First-principles data

[HSE06] quartz-type germania, Mg-on-Ge substitution (Mg_Ge), charge +2, spin 2, about C1 symmetry, nucleus: Mg with 5 O at 2.00 to 2.24 Å, part of the defect, 3.42 Å from the atom with the most spin (remark: a lower, rearranged state exists; the ground state is unsure; the isotropic part lacks core polarization): smallest-magnitude principal value of the ²⁵Mg hyperfine tensor = 2.17 MHz, ²⁵Mg A-tensor eigenvalue ranked second by absolute value = 2.25 MHz, ²⁵Mg HFC principal component Aii (largest in magnitude) = 2.35 MHz